formula	symmetry	case	method	remark	result
reaction of W(CH3)* with H* forming W* and CH4* on W(110)	-	-	RPBE//rev-vdW-DF2	only an estimate, as no saddle converged	activation barrier from the separately adsorbed reactants 0.88 eV
the gas-phase reaction InMe3(PH3) → InMe3 + PH3	-	-	CCSD(T)//PBE0-D3(BJ)	-	bond dissociation enthalpy at 298 K 29.2 kJ/mol
wurtzite AlN	P63mc	vacancy of N next to interstitial H, charge 0, Cs symmetry, local vibrational mode: the 3rd highest of 3, a bend or wag of H across its bonds to Al and Al	HSE06 at r²SCAN's lattice	-	harmonic wavenumber 1055 cm-1
an isolated pair of neutral Y and Hg atoms	-	lowest electronic state found, spin-unrestricted	scalar-relativistic r²SCAN	-	net number of unpaired spins (2.4 Å apart) 3
Yb-doped polar orthorhombic Hf0.5Zr0.5O2 (Pca2₁) with Yb on 12.5% of cation sites and charge-compensating vacancies on 3.12% of O sites	-	zero stress, single Hf14Zr14Yb4O62 SQS, single domain, axis 1 ∥ long axis, axis 3 ∥ P (fluorite reference)	r²SCAN+rVV10	not checked against measurements	elastic constant C11 345 GPa; elastic constant C22 388 GPa; elastic constant C33 392 GPa; elastic constant C23 134 GPa; elastic constant C13 118 GPa; elastic constant C12 149 GPa
a-InGaZnO4 obtained at a quenching rate of 3 K ps⁻¹	-	Zn atom (bonded to 4 O; 3.73 Å from the defect) at an O vacancy holding one H (charge +1; as H on metal; the missing O was bonded to 2 Ga and 1 Zn; nearest metals Ga at 1.8 Å, Ga at 2.0 Å, Zn at 2.7 Å, Zn at 2.9 Å and Zn at 3.2 Å)	r2SCAN	such values missed their lab check; a learned potential made the glass	quadrupole coupling C_Q of ⁶⁷Zn -21.9 MHz; field-gradient asymmetry η 0.23
gallium monophosphide (GaP)	-	interstitial Ti atom (Ti_i)	HSE06	a lower state may be missing; this method missed its lab check	lowest stable charge 0.00 e
amorphous SiO2 surface with an OH density of 4.1 nm⁻²	-	reaction O-H* + MoO2Cl2 → O-MoO2Cl* + HCl at a full inhibitor layer of methanesulfonic acid (bound by MeSO3H + OH* → CH3SO3* + H2O; 3.4 per nm²), surface cell area 1.45 nm²	r²SCAN+rVV10	one patch of a glass that a learned potential made; the slab has a lower form	Bader charge of the reacting O atom at the transition state -1.43 e; Bader charge of the reacting H atom at the transition state 0.49 e; Bader charge of the reacting Mo atom at the transition state 2.53 e; Bader charge of the reacting Cl atom at the transition state -0.47 e
a-LaAlO3	-	reaction La-O + HF → La-F + H-O of one molecule with one La-O bond, one 2.22 Å bond screened for low product energy, nearest neighbours 6 O for the attacked La and 3 La for the leaving O, whose remaining bonds lie 118° and 127° from this one	r²SCAN on r²SCAN+rVV10 geometries	the same calculation in r2SCAN+rVV10 missed its lab check on reaction energies; a learned potential made the glass; other bonds change too; the search is unsure in glasses with a metal; the molecule falls apart with no barrier; the attacked bond doesn't fully break	reaction energy (from the free gas and the empty glass, negative if favourable) -2.44 eV
single Ru adatom on Cu(100) with Sb in a quarter of its top layer	-	-	r²SCAN+rVV10	this method missed its lab check on metal adatoms; the added element's arrangement is assumed; one such structure, met by chance	adsorption energy from the free atom, once it has entered or rearranged the surface -5.701 eV
gaseous (SiCl3)2O	-	name: hexachlorodisiloxane	PBE0-D3(BJ)//ωB97X-D3(BJ)	not checked against measurements	anion vertical detachment energy 3.12 eV
the reaction MoCl5* + SiH3* → MoCl4* + SiH3Cl* on Mo(321)	-	-	r²SCAN+rVV10//rev-vdW-DF2	this method puts whole depositions too far uphill	reaction energy (each species adsorbed separately) 0.72 eV
gaseous GeMe3(NEtMe)	-	name: (ethylmethylamino)trimethylgermane	binary-encounter-Bethe (BEB) theory on Hartree-Fock orbitals with an ωB97M-V threshold	not checked against measurements	total electron-impact ionization cross section at 50 eV 21.4 Å²; total electron-impact ionization cross section at 70 eV 22.6 Å²; total electron-impact ionization cross section at 100 eV 21.9 Å²; total electron-impact ionization cross section at 200 eV 17.2 Å²; total electron-impact ionization cross section at 500 eV 9.99 Å²; total electron-impact ionization cross section at 1000 eV 6.02 Å²
monoclinic hafnium(IV) oxide	-	interstitial Cr atom (Cr_i)	HSE06	a lower state may be missing; this method missed its lab check on levels	zero phonon line (electron capture at charge +3) 3.68 eV; relaxation energy (electron capture at charge +3) 1.49 eV; mean phonon energy (electron capture at charge +3) 58 meV; lower bound on the Huang Rhys factor (electron capture at charge +3) 25.8; classical barrier to nonradiative capture (electron capture at charge +3) 0.81 eV; emission peak if radiative (electron capture at charge +3) 2.19 eV
gas-phase dissociative electron attachment e⁻ + AuMe(PH3) → Au(PH3)⁻ + CH3	-	-	CCSD(T)//ωB97X-D3(BJ)	not checked against measurements	thermochemical threshold energy at 0 K 1.60 eV
a-InGaZnO (In:Ga:Zn = 3:2:1)	-	O atom (of a hydroxyl; neighbours Ga at 1.89 Å (which has 3 O), In at 2.13 Å (6 O); H at 1.008 Å; 1.01 Å from the defect) at an O vacancy holding two H (charge +2; as one H on metal and a hydroxyl; the missing O was bonded to 2 In, 1 Ga and 1 Zn; nearest metals Ga at 1.9 Å, Zn at 2.4 Å, In at 2.7 Å, In at 3.0 Å and In at 3.7 Å)	LAK on r²SCAN geometries	such values missed their lab check; a learned potential made the glass	quadrupole coupling C_Q of ¹⁷O 5.13 MHz; field-gradient asymmetry η 0.74